First-principles data

Calculations on hexagonal intermetallic Pt2InSn in P-6m2 with r²SCAN yield a compression modulus of 139 GPa.

Calculations on orthorhombic scandium nickel silicide (Sc2NiSi3) in Fmmm with r²SCAN yield a compression modulus of 118 GPa.